With RS-DDH, we obtain for GeSiC2 (P-4m2) (+2% biaxial strain in the (001) plane) a calculated band-gap energy of 2.5 eV.

Calculations on Ca3LaFe4C4 (I4mm) with HSEsol yield a calculated band-gap energy of 0.0 eV.

Calculations on SrRhCoP₂ (I4̄m2) with HSE06 yield a calculated band-gap energy of 0.0 eV.

With M08-SO, we obtain for RaSrBr₄ (R3̄m) (biaxially strained by +1% in the (0001) plane) a calculated band-gap energy of 6.3 eV.

With TASK, we obtain for lutetium orthotantalate (P2/c) a calculated band-gap energy of 5.5 eV.

Calculations on NiAg₂Zn₃ (P4/mmm) with optB88-vdW yield a calculated band-gap energy of 0.0 eV.

Calculations on BaSrGa₂Si₂ (P4mm) with LDA yield a calculated band-gap energy of 0.0 eV.

With TASK, we obtain for AgSnGaF₆ (P312) (biaxially strained by -3% in the (112̄0) plane) a calculated band-gap energy of 3.9 eV.